β-silicon nitride (space group P63/m, no. 176), C-C pair (C_{Si}–C_{Si}), net spin 0 μB at charge -2 and 1 μB at charge -3, in a metastable form at charge -2 | HSE06 (remark: it has rearranged away from the named sites; one charge is never the lowest (negative U); the carrier changes its orbital on the way; one vibration describes it poorly; such barriers missed their lab check, and real ones can be far lower) | Marcus capture barrier (electron capture at charge -2): 0.05 eV
amorphous Al2O3 with 7.2 OH per nm², C atom (bonded to 3 F and C; one of 2 alike) of intact adsorbed hexafluoroacetylacetone (enol), coverage 0.90 per nm² | r2SCAN ΔSCF on r2SCAN+rVV10 geometries (remark: not checked against measurements; one small patch, and a learned potential made the glass; the surface is metastable, as it has a lower form) | initial-state part of the C 1s shift (relative to C bonded to 3 F and C in gaseous Hhfac, a mean over 2 such atoms): -0.20 eV
gaseous SiH2Et, name: ethyldihydridosilicon | G0W0@ωB97X-D3(BJ)//ωB97X-D3(BJ) (remark: not checked against measurements) | binding energy of occupied level 13 (counted from the highest, with levels of like energy grouped): 24.4 eV
a free-standing (001) film of 6 cation layers cut from polar orthorhombic (Pca21) Hf0.5Zr0.5O2, polar axis c, Hf and Zr in alternate planes, 1×2 cell, with 2 × (OH⁻ added on the positive face and H⁺ added on the negative face), doped with 1 Ce for Hf per 53 Å² cell, dopants in the middle layers | one-shot HSE06 on r2SCAN+rVV10 orbitals and geometries (remark: not checked against measurements) | solution energy (taking up fluorite CeO2 and giving off monoclinic HfO2): 0.427 eV per Ce